Crystal	Case	Method	Remark	Number of free holes per dopant atom
Si3Ge (P-4m2) with Be on 2.08% of the Si sites (7.5×10²⁰ cm⁻³)	ordered alloy, periodic array of neutral dopants, site beside 2 Si and 2 Ge, at the undoped r2SCAN lattice, site symmetry mm2, no spin-orbit coupling	HSE06 on r2SCAN geometries	not checked against measurements; another form is close in energy, and other methods may prefer it	2
F-43m SiGe host with zinc incorporated at 1.56% of the germanium lattice positions (3.7×10²⁰ cm⁻³)	ordered alloy, periodic array of neutral dopants, at the undoped r2SCAN lattice, no spin-orbit coupling	TASK on r2SCAN geometries	not checked against measurements	2
InSb (F-43m) with Ge on 6.25% of the Sb sites (9.0×10²⁰ cm⁻³)	periodic array of neutral dopants, at the undoped r2SCAN+rVV10 lattice, no spin-orbit coupling	LAK on r2SCAN geometries	not checked against measurements	1
beryllium-doped GaAlAs2 (P-4m2) with [Be_Al] = 1.4×10²¹ cm⁻³ (12.5% of that sublattice)	ordered alloy, periodic array of neutral dopants, at the undoped r2SCAN lattice, no spin-orbit coupling	DFT (r2SCAN)	not checked against measurements	1
F-43m AlSb host with beryllium incorporated at 1.56% of the aluminum lattice positions (2.7×10²⁰ cm⁻³)	periodic array of neutral dopants, at the undoped r2SCAN+rVV10 lattice, no spin-orbit coupling	DFT (r2SCAN)	not checked against measurements	1
As-doped 2H-MoTe2 (P63/mmc) with 1.56% of Te sites substituted (4.1×10²⁰ cm⁻³)	bulk layered crystal, periodic array of neutral dopants, at the undoped r2SCAN+rVV10 lattice, no spin-orbit coupling	TASK on r2SCAN+rVV10 geometries	not checked against measurements	1